DFT results

Within rMGGAC, MnPdPtO6 (space group P312) is found to have a net magnetic moment μ of 0.33 Bohr magnetons per atom. Within DFT-HSE06, intermetallic PdFe2CoNi (space group P4mm) is found to have a net magnetic moment μ of 1.87 Bohr magnetons per atom.